| Crystal | Symmetry | System | Method | Remark | Result |
|---|---|---|---|---|---|
| dissociation of adsorbed SiH2OC(CH3)(CHC(CH3)(O)) into acac* and SiH2* on Cu(111) | - | acac: acetylacetonate | RPBE//rev-vdW-DF2 | not checked against measurements | reaction energy with each species adsorbed separately 0.64 eV |
| diamond cubic silicon | Fd-3m | substitutional Zn atom (Zn_Si), charge 0, spin 1, about C3v symmetry, nucleus: Si with 4 Si at 2.34 to 2.36 Å, 3.81 Å from the atom with the most spin, mean of 3 alike | r2SCAN on HSE06 geometries | the ground state is unsure; sensitive to the k-mesh | Voronoi spin population of the atom 0.018 electrons |
| CH3NC(CH3)NCH2* + O* -> CH3NC(CH3)NCH* + OH* on Ru (10-15) | - | - | optB88-vdW//rev-vdW-DF2 | the same calculation in rev-vdW-DF2 missed its lab check | activation energy Ea (reference: reactants adsorbed separately) 1.74 eV |
| the reaction Si3H8* + F* → SiH3SiH2SiH2* + HF* on Si-terminated C49-TiSi2(021) (axes a < c < b) | - | - | RPBE//rev-vdW-DF2 | an adsorbate has partly split; the surface itself rearranges; a lower path, on which other bonds change too, may exist; a much lower path may exist | activation energy Ea (reference: reactants adsorbed separately) 2.29 eV |
| gas-phase dissociative electron attachment e⁻ + GaMe(OMe)2 → Ga(OMe)2 + CH3⁻ | - | - | B2GP-PLYP-D3(BJ)//ωB97X-D3(BJ) | not checked against measurements | thermodynamic threshold energy at 0 K 3.25 eV |
| cubic boron arsenide | - | H at an interstitial site (H_i), dopant-favourable growth limit, μ_H − μ_H(elemental) = -0.71 eV | r2SCAN with HSE06 band edges | not checked against measurements | E_f(q = +1, EF = E_VBM) 2.40 eV; E_f(q = 0, EF = E_VBM) 3.07 eV; E_f(q = -1, EF = E_VBM) 4.13 eV; E_form (EF at midgap) 3.07 eV |
| monoclinic ZrO2, space group P21/c, with Si substituted on 6.25% of the cation sublattice | - | εxx = εyy = 0% referred to the polar phase's (001) plane, this phase's own lowest-energy orientation, one SQS realization, Zr30Si2O64 | PBEsol | not checked against measurements | mean static dielectric constant at fixed strain 19.9; static κ normal to the film at fixed strain, long axis out-of-plane, 2-fold axis in-plane 17.8; average high-frequency dielectric constant ε∞ 5.16; smallest principal value of εr^S (static) 17.4; middle principal static relative permittivity at fixed strain 19.1; ε_max^S (static, largest principal value) 23.3 |
| organosilicate glass (SiCOH) with CH2 as a quarter of its bridges (modelled as Si32C16O48H32) | - | reaction Si-C + H2O → Si-OH + H-C of one molecule with one Si-C bond, at one 1.84 Å bond picked for a low transition state, with the attacked Si bonded to 2 O and 2 C, and the leaving C to 2 H and 2 Si at angles of 105°, 113° and 122° to the bond | transition-state theory on r2SCAN+rVV10 | not checked against measurements; the glass is a bond-switching model; may be several orders of magnitude too high; no tunnelling or back reaction | decadic logarithm of the rate coefficient in s⁻¹ for a molecule in the site neighbouring the bond at 25 °C -20.9; log10 of the reaction rate per bond in s⁻¹ at 25 °C, in equilibrium with the gas at 1 bar -22.1 |
| tantalum nitride | P-6m2 | random distribution of Cl on the N sublattice, 2.9 defects per 100 lattice sites, i.e. 6% of the N sublattice | r2SCAN on PBEsol geometries | - | rough proportion of the projected density of states (PDOS) at the Fermi energy due to tantalum 98 %; rough proportion of the projected density of states (PDOS) at the Fermi energy due to nitrogen 2 %; rough proportion of the projected density of states (PDOS) at the Fermi energy due to chlorine 0.0 % |
| freestanding (110)-oriented tetragonal ZrO2 (P42/nmc) thin film with a thickness of 8 cation layers | - | indexing cell: 3.6 × 3.6 × 5.2 Å, in-plane lattice: relaxed, reference area: as cut, surfaces: bare | r2SCAN+rVV10 | not checked against measurements | average bond length d_avg of surface O coordinated to 2 metal atoms 2.03 Å; average Bader charge of 2-fold coordinated surface O -1.27 e; average bond length d_avg of surface O coordinated to 4 metal atoms 2.25 Å; average Bader charge of 4-fold coordinated surface O -1.34 e |
| the reaction 3 MoBr4(g) + 1/2 Si2Cl6(g) + 15/2 H2(g) → Mo3Si(s) + 12 HBr(g) + 3 HCl(g) | - | - | CCSD(T) with measured sublimation enthalpies and rev-vdW-DF2's formation energy of the solid | - | reaction enthalpy at 298 K 0.27 eV |
| low-density amorphous InGaZnO4 (5.53 g/cm³) | - | Zn atom (neighbours O at 1.99, 1.99 and 2.03 Å; H at 1.76 Å; nearest metal Ga at 2.89 Å; 1.76 Å from the defect) at an O vacancy holding one H (charge +1; as H on metal; the missing O was bonded to 3 In and 1 Zn; nearest metals In at 1.8 Å, In at 2.5 Å, In at 2.8 Å, In at 2.9 Å and Zn at 3.0 Å) | LAK ΔSCF on r2SCAN geometries | not checked against measurements; a learned potential made the glass; without the cell's charged background, about 0.2 eV higher per unit of positive charge | Zn 2p core-level shift (CLS) from the mean Zn binding energy in the pristine film 0.56 eV |
| isolated Rb⁰–La⁰ atom pair | - | collision: head-on, energy: CM frame, electronic state: lowest found | scalar-relativistic PBE0 | not checked against measurements | r_min(E = 1 eV) 2.544 Å; r_min(E = 3 eV) 2.280 Å; r_min(E = 10 eV) 1.949 Å; r_min(E = 30 eV) 1.618 Å; r_min(E = 100 eV) 1.269 Å; r_min(E = 300 eV) 0.966 Å |
| gas-phase reaction SiMe3(nPr) → SiMe3 + nPr | - | - | PBE0-D3(BJ) | - | bond dissociation energy at 298 K (as an enthalpy) 353.6 kJ/mol; ΔS_rxn at 298 K and 1 bar 191 J/(mol K) |
| an isolated pair of neutral Mn and Ag atoms | - | lowest electronic state found, relative to the separate atoms | scalar-relativistic MP2 | not checked against measurements | energy relative to the separated atoms at R = 0.7 Å 566.4 eV; energy relative to the separated atoms at R = 0.8 Å 330.0 eV; energy relative to the separated atoms at R = 0.9 Å 201.2 eV; energy relative to the separated atoms at R = 1 Å 126.5 eV; energy relative to the separated atoms at R = 1.1 Å 81.25 eV; energy relative to the separated atoms at R = 1.2 Å 53.18 eV |
| amorphous InZnO_x (In/Zn = 1/3) | - | In atom (with a share of the trapped electrons; neighbours O at 2.13, 2.24 and 2.26 Å; nearest metal Zn at 2.66 Å; 2.48 Å from the defect) at interstitial H (charge -1; as a hydroxyl; nearest metals Zn at 2.4 Å, Zn at 2.4 Å, In at 2.5 Å, In at 2.6 Å and Zn at 3.4 Å) | r2SCAN ΔSCF | not checked against measurements; a learned potential made the glass; it may ionize in a larger cell; metals trap two of the electrons, and in HSE06 such forms are almost never as stable as charge +1; without the cell's charged background, about 0.2 eV higher per unit of positive charge | In 3d core-level shift (CLS) from the mean In binding energy in the pristine film -0.57 eV |
| substitutional Mo on the Pd site in amorphous Pd80Si20 | - | unweighted average over sites | PBEsol on r2SCAN geometries | the same calculation in r2SCAN missed its lab check; a learned potential made the glass; only 1 site gave a value; sites were chosen for an easy hop of the host's atom | Ea(vacancy hop) − Ea(Pd self-hop), from barrier difference minus vacancy binding 0.14 eV |
| Cl interstitial in amorphous In-Ga-Zn-O (In:Ga:Zn = 3:1:1) | - | site where it sits as a chloride ion in charge state -1, Cl bonded to two In atoms at 2.62 and 2.80 Å, EF at the CBM, relative to ½Cl2 | HSE06 | a learned potential made the glass; not checked against measurements; one site in one model | formation energy of the defect in the -1 charge state -0.34 eV |
| YCu2Sn2 | P4/nmm | r2SCAN-relaxed structure | r2SCAN with spin–orbit coupling | - | G/A (ballistic) across (001) 0.364 ×10¹⁵ S/m²; G/A (ballistic) across (100) 0.479 ×10¹⁵ S/m²; G/A (ballistic) across (110) 0.463 ×10¹⁵ S/m²; G/A (ballistic) across (101) 0.477 ×10¹⁵ S/m²; G/A (ballistic) across (111) 0.463 ×10¹⁵ S/m² |
| wurtzite gallium nitride | - | Ga on the N site (Ga_N), charge +1, spin 3/2, about C3v symmetry, nucleus: Ga with 4 N at 1.92 to 1.96 Å, 4.94 Å from the atom with the most spin, mean of 3 alike | PBEsol on HSE06 geometries | - | CQ(⁶⁹Ga) -10.4 MHz; Voronoi spin population of the atom 0.009 electrons |
| interstitial O in a stack of orthorhombic Hf0.5Zr0.5O2 between W(001) electrodes with 6.0 more O per nm² | - | 3.0 Å inside the electrode from interface 1, 7.5×10¹³ per cm² | r2SCAN | one site in one model | shortest bond length of the O atom, to W 1.96 Å; net Bader charge of the O atom -1.31 e |
| O vacancy–NH complex near the amorphous SiO2/amorphous InGaZnO4 interface (model 2) | - | 1.7 Å deep in a-SiO2, measured from interface 1 | HSE06 | one site in one model; this method missed its lab check | isotropic part of the 14N hyperfine tensor at the atom with the largest spin, charge state +1 34.4 MHz |
| gallium antimonide | F-43m | Ge_Ga at the ISF on the (111) plane, defect charge of +1 | HSE06 on r2SCAN geometries | not checked against measurements | dopant segregation energy at the site closest to the fault plane, taken from the side of the polar fault with the lower dopant energy, negative values meaning segregation is favored 0.001 eV; dopant segregation energy at the most favorable site near the fault, taken from the side of the polar fault with the lower dopant energy, negative values meaning segregation is favored 0.000 eV |
| a-HfO2 (6.7 OH/nm²) | - | reaction O-H* + Hf(NEtMe)4 → O-Hf(NEtMe)3* + HNEtMe (Hf(NEtMe)4 = tetrakis(ethylmethylamido)hafnium) at a full inhibitor layer of (dimethylamino)trimethylsilane (bound by SiMe3(NMe2) + H* → SiC3H9* + C2H7N; 2.5 per nm²), surface cell area 1.19 nm², p = 10 Pa | transition-state theory on HSE06-D3(BJ)//r2SCAN+rVV10 | not checked against measurements; a surface atom is drawn up, over an unknown barrier; one patch of a glass that a learned potential made; other bonds change too; with estimated vibrations | Arrhenius-form activation energy for release of the gaseous product from the surface at 250 °C 0.86 eV; log10 of the desorption rate constant of the gaseous product in s⁻¹ at 250 °C 8.2 |
| 4H-SiC (space group P6₃mc) in which Te replaces 6.25% of the C atoms (3.0×10²¹ cm⁻³) | - | periodically repeated neutral dopants, h site coordinated by 4 Si, r2SCAN lattice constants of the pristine host, site symmetry 3m, no SOC | TASK on r2SCAN geometries | not checked against measurements; another form is close in energy, and other methods may prefer it; the valence band edge is ill-defined | calculated mean energy of the lowest impurity band in the gap (above the valence band edge) 0.31 eV; calculated bottom of the lowest impurity band in the gap (above the valence band edge) -0.70 eV; calculated top of the lowest impurity band in the gap (above the valence band edge) 1.13 eV; filling of the lowest impurity band in the gap 100 %; share on Te of the lowest impurity band in the gap 37 %; share on Te's neighbors of the lowest impurity band in the gap 17 % |
| polar Pca2₁ Hf0.5Zr0.5O2 containing Sc on 6.25% of cation sites together with compensating O-site vacancies on 1.56% of O sites | - | film orientation (001), biaxial strain -1%, alloy model: one Hf15Zr15Sc2O63 SQS, domain state: single, tensor axes: 1 = long axis, 3 = P direction from the fluorite reference | r2SCAN | not checked against measurements | effective d33 of a film clamped by its substrate, along the film normal -2.08 pm/V |
| gas-phase reaction GeCl4(PMe3) → GeCl4 + PMe3 | - | - | PBE0-D3(BJ) | - | Ge-P bond length to the leaving ligand in the reactant 2.446 Å; total bond order to the leaving ligand (Wiberg-Mayer analysis) 0.61; relaxed force constant of the dissociating bond 91 N/m; net Bader charge on the leaving group in the reactant 0.37 e; unrelaxed electronic dissociation energy 181 kJ/mol |
| t-phase Hf0.5Zr0.5O2 (P42/nmc) with 9.38% Sr (cation-site basis) and 4.69% compensating O vacancies (O-site basis) | - | zero stress, one Zr15Hf14Sr3O61 special quasirandom structure (SQS) | LDA | the same calculation in r2SCAN+rVV10 missed its lab check; the tetragonal cell is distorted, and is tetragonal only on average; nearer to cubic than to tetragonal | energy relative to the polar orthorhombic Pca2_1 phase -61.8 meV per formula unit |
| the reaction TaBr5(g) + 7 SiH2Cl2(g) → TaSi2(s) + 5/2 SiHCl3(g) + 5/2 SiH2Br2(g) + 13/2 HCl(g) | - | - | optB88-vdW//rev-vdW-DF2 | this method missed its lab check, putting depositions too far uphill | E_elec(products) − E_elec(reactants) 4.26 eV; free energy change of the reaction at 200 °C, 1 bar of each gas 2.20 eV; free energy change of the reaction at 300 °C, 1 bar of each gas 1.81 eV; free energy change of the reaction at 400 °C, 1 bar of each gas 1.40 eV |
| Ru2B3 | P6_3/mmc | - | optB88-vdW//rev-vdW-DF2 | not checked against measurements | formation energy -0.29 eV atom⁻¹ |
| 6-atom Ta cluster on clean beta-phase Mo2N(001) | - | non-reacted adsorption configuration | PBEsol | the same calculation in r2SCAN+rVV10 missed its lab check; a larger cell may hold a lower, longer shape; rests on an intact structure that is metastable against reacting with the surface | energy of the heaped or upright form less the flat-lying form 0.54 eV |
| process e⁻ + GaH(NH2) → GaH + NH2⁻ (dissociative attachment, gas phase) | - | - | CCSD(T)//ωB97X-D3(BJ) | not checked against measurements | thermodynamic threshold energy at 0 K 1.44 eV |